Simulation summary

Formula, System, Theory, Remark, "log k (base 10, s⁻¹) referenced to the adsorbed state, T = 400 °C", "log k (base 10, s⁻¹) referenced to the adsorbed state, T = 600 °C", "log k (base 10, s⁻¹) referenced to the adsorbed state, T = 800 °C", "log k (base 10, s⁻¹) referenced to the adsorbed state, T = 1000 °C"
"stepped silicon (001)-(2×1) surface, rebonded SB edge structure, all other surface sites capped by H", "reaction PH2C(CH3)3(g) → PHC(CH3)3* + H* (dissociative adsorption) at two neighbouring rebonded atoms at a step's foot (bare Si and bare Si), slab model with a 4.73 nm² lateral cell", transition-state theory on rev-vdW-DF2//r²SCAN+rVV10, r2SCAN+rVV10 missed its lab check on barriers, 12.0, 12.2, 12.3, 12.5